Calculated properties

C$_{16}$H$_{10}$AgClN$_{2}$O$_{4}$ in Pc was studied in r²SCAN+rVV10, where its formation energy from the elements equals 0.0 eV/atom.